Simulation summary

Q: What does r2SCAN+U give for MnCr3P6Te2O24 in P1?
A: The main component Vzz of the EFG tensor at Mn is 8.34 ×10²¹ V/m², the Mn quadrupolar asymmetry parameter ηQ is 0.54, the absolute value of eQV_zz/h at the manganese nucleus is 66.5 MHz and the highest nuclear quadrupole resonance frequency of manganese is 19.0 MHz.

Task: estimate the DFT-r2SCAN result for orthorhombic ZnZr6Sc in Amm2.
Answer: main component Vzz of the EFG tensor at Sc -0.30 ×10²¹ V/m², Sc quadrupolar asymmetry parameter ηQ 0.40, absolute value of eQV_zz/h at the scandium nucleus 1.57 MHz, highest nuclear quadrupole resonance frequency of scandium 0.331 MHz, main component Vzz of the EFG tensor at Zn -2.44 ×10²¹ V/m² and Zn quadrupolar asymmetry parameter ηQ 0.37